When CaPdAgZn (R3m) is calculated with SOGGA, the calculated energy band gap is 0.00 eV.